We ran PW91 on a (001) slab of wolframite-type O4WZn (7.5 Å film) and found that its calculated band gap is 2.70 eV.
We ran HSEsol on Mo3Te3Tl (P63/m, No. 176) and found that its calculated band gap is 0.00 eV.
We ran HSE06@PBE on a (100) slab of AlAsIn2P2 (Imm2, No. 44) (6.2 Å film) and found that its calculated band gap is 1.33 eV.
When Ca6N2SbAs (Fm-3m) is calculated with HSE06@PBE, the calculated band gap is 1.57 eV.